Compound & Symmetry & Case & Theory & Remark & Result \\
\hline
strontium-doped HfO₂ in the polar Pca2_1 phase, Sr on 6.25% of cation sites with compensating V_O on 3.12% of O sites & - & epitaxially strained to the (111) plane of the polar phase at -2% biaxial strain, in its own lowest-energy orientation, single Hf₃₀Sr₂O₆₂ SQS & r2SCAN+rVV10 & - & volume per cation 33.00 Å³; in-plane film stress, averaged over the two in-plane directions (tensile > 0) -7.5 GPa \\
interstitial H in amorphous In-Zn oxide (In:Zn = 5:1) & - & 174-atom sample no. 5, Fermi level at the conduction band minimum, against ½H2 & r2SCAN & a learned potential made the glass; the activation energy is too high, to judge by measurements & ΔE_f(min) + ΔE_m(long-range) for charge state +1 -0.41 eV \\
the product complex of the gas-phase protolysis Ta((CH3)3CN)(N(CH3)2)3 + N2H4 → Ta((CH3)3CN)(N(CH3)2)2(NH2NH) + HN(CH3)2 & - & singlet & ωB97X-D3(BJ) & - & Ta–N distance (bond broken in the reaction) 2.44 Å; Mayer bond order of the Ta–N bond broken in the reaction 0.27; H–N distance (bond broken in the reaction) 2.74 Å; Mayer bond order of the H–N bond broken in the reaction 0.00; Ta–N distance (bond formed in the reaction) 2.09 Å; Ta-N Mayer bond order (bond formed by the reaction) 1.20 \\
β-Si3N4(0001) with 6.0 F and 6.0 NH per nm² & - & etch step (*N)2SiF2 + CHF3(g) → (*N)SiF3 + *N(CHF2) (CHF3 breaking the Si-N back bond; once the site has reacted with 1 HF; the site also has a dative bond to *NH2), 1.50 nm² cell & HSE06-D3(BJ)//r2SCAN+rVV10 & not checked against measurements & reactant adsorption energy (negative if bound) -0.22 eV; relative energy of the product (separated reactants = 0) 0.48 eV \\
S/Rh(111) with 5.4 S atoms nm⁻² adsorbed on the originally clean surface & - & reaction S(g) → S(surface), A = 0.75 nm² per surface cell & RPBE//r2SCAN+rVV10 & r2SCAN+rVV10 missed its lab check; r2SCAN+rVV10's magnetism here may be an artefact & mean energy of reaction for building up this coverage from zero -4.80 eV \\
gaseous Sn(CH3O)2 & - & - & ωB97X-D3(BJ) & - & total dipole moment 1.87 D \\
AlP (space group F-43m) doped with 3.8×10²⁰ cm⁻³ Si occupying 1.56% of the P sublattice & - & neutral impurities periodically arranged on sites of -43m symmetry, undoped crystal's r2SCAN cell dimensions, no spin-orbit interaction & LAK on r2SCAN geometries & not checked against measurements; another form is close in energy, and other methods may prefer it; its carriers are neither clearly free nor bound & CBM shift upon doping, with host-core alignment 0.015 eV; unfolded weight at the conduction band edge E_c 100 %; silicon character of the conduction band edge 0.5 %; CB edge exchange splitting (minority spin minus majority spin) 0.003 eV \\
Si₂Ti & Fddd & random substitution of silicon by chlorine, concentration 18% on the silicon sublattice, 11.9 per 100 sites overall & r2SCAN on PBEsol geometries & - & g(E_F), electronic density of states per atom at the Fermi level 0.40 states/(eV atom) \\